DFT results

crystal & space group & system & method & remark & result & expt. \\
\hline
trigonal Ge₂Ga₂Te₅ & P-3m1 & +2% (0001) biaxial strain & r2SCAN+rVV10 & doubtful & density of electronic states g(E) within roughly 0.2 eV on either side of the Fermi level 0.320 states/eV per atom; strain-induced change in total energy 6.146 meV/atom & - \\
tetragonal TaGeSi & P4/mmm & - & PBE & - & density of electronic states g(E) within roughly 0.2 eV on either side of the Fermi level 0.266 states/eV per atom & - \\
orthorhombic NiTaGeSi & Pmn2₁ & - & PBE & - & density of electronic states g(E) within roughly 0.2 eV on either side of the Fermi level 0.671 states/eV per atom & - \\
rhombohedral NiFe intermetallic & R-3m & - & r²SCAN & - & density of electronic states g(E) within roughly 0.2 eV on either side of the Fermi level 0.926 states/eV per atom; ⟨v_F⟩ 3.628 10⁵ m/s; electron spin polarization in an energy window around E_F -70.16 %; maximum local spin moment 2.854 Bohr magnetons & Fe0.5Ni0.5 (alloy, Fm-3m): ordered moment = 2.6 μB (for Fe, neutron diffraction and magnetometry) \\
Hf2ZrCN2 & P-3m1 & +2% uniaxial strain along [0001] & PBE & - & density of electronic states g(E) within roughly 0.2 eV on either side of the Fermi level 0.264 states/eV per atom & - \\
PbGe & F-43m & on the lattice of SnGe & rSCAN & - & density of electronic states g(E) within roughly 0.2 eV on either side of the Fermi level 0.102 states/eV per atom & - \\
rock-salt CdTe & Fm-3m & - & rSCAN & - & density of electronic states g(E) within roughly 0.2 eV on either side of the Fermi level 0.351 states/eV per atom; ⟨v_F⟩ 5.055 10⁵ m/s & - \\
orthorhombic NbMo₃ intermetallic & Cmmm & - & WC & - & density of electronic states g(E) within roughly 0.2 eV on either side of the Fermi level 0.502 states/eV per atom; ⟨v_F⟩ 7.163 10⁵ m/s & - \\